Calculated properties

Formula & Symmetry & System & Method & Result \\
\hline
Co3RhSi4 & R3 & ε_biax = +2.4% in the (0001) plane, all other strains zero & GFN1-xTB (tight binding) & energy relative to the unstrained cell 15.88 meV/atom; mean in-plane stress, positive in tension 8.102 GPa \\
Co5Ru & Amm2 & -1.5% isotropic strain within the (100) plane & PBEsol & volume 10.6 Å³ per atom \\